{"formula": "Ba2O6PTa", "sg": "P4/mmm", "xc": "LDA", "elastic constant C33 [GPa]": 190.2, "elastic constant C44 [GPa]": 96.13, "Poisson's ratio (Voigt–Reuss–Hill average)": 0.247, "longitudinal sound velocity v_l (polycrystalline) [km/s]": 6.184, "shear sound speed (polycrystalline) [km/s]": 3.583, "θ_D from the mean sound velocity [K]": 502.7}